Simulation summary

Within DFT-HSE06, orthorhombic Mg2CdZnSe2S2 (space group Amm2) is found to have a formation energy of -1.13 eV atom⁻¹.